| formula | system | method | remark | result |
|---|---|---|---|---|
| CH3OH(ads) → CH3(ads) + OH(ads) on ethylbenzene-precovered Mo(321) (1.2 PhEt per nm²) | 1.67 nm² cell, PhEt: ethylbenzene | RPBE//rev-vdW-DF2 | - | reaction barrier measured from the adsorbed reactant 0.90 eV; reverse activation barrier from the separately adsorbed products 3.34 eV |
| gas-phase dissociative ionization e⁻ + InMe3(SMe2) → InMe3⁺ + Me2S + 2 e⁻ | - | CCSD(T)//ωB97X-D3(BJ) | not checked against measurements | thermochemical threshold at 0 K 8.66 eV |
| gaseous Te(NH2)(NHtBu) | name: amido(tert-butylamido)tellurium | binary-encounter-Bethe (BEB) theory on G0W0 levels//ωB97X-D3(BJ) | not checked against measurements | electron-impact ionisation rate coefficient for Maxwellian electrons at kT = 2 eV 1.2e-15 m³/s; electron-impact ionisation rate coefficient for Maxwellian electrons at kT = 3 eV 7.1e-15 m³/s; electron-impact ionisation rate coefficient for Maxwellian electrons at kT = 5 eV 3.8e-14 m³/s; electron-impact ionisation rate coefficient for Maxwellian electrons at kT = 10 eV 1.8e-13 m³/s |
| m-ZrO2 | Ir_{Zr} defect, charge +2, spin 3/2, about C1 symmetry, nucleus: Zr with 7 O at 2.03 to 2.42 Å, 3.4 Å from the atom with the most spin | DD-PBE0 on HSE06 geometries | hardly checked against measurements for such a metal; the isotropic part is numerically unsure by about 3 MHz; the isotropic part lacks core polarization | ⁹¹Zr isotropic hyperfine coupling constant -4.57 MHz |